CoV [No. 221]
functional: MS-B86bl
magnetization M: 0.98 Bohr magnetons per atom

NaMoTl2F6 [No. 225], +1% isotropic strain within the (111) plane
functional: EV93
magnetization M: 0.30 Bohr magnetons per atom

Sr4MnCuO6 [No. 12]
functional: r2SCAN+rVV10
magnetization M: 0.33 Bohr magnetons per atom

MgCdCu2O4 [No. 160]
functional: HSE
magnetization M: 0.25 Bohr magnetons per atom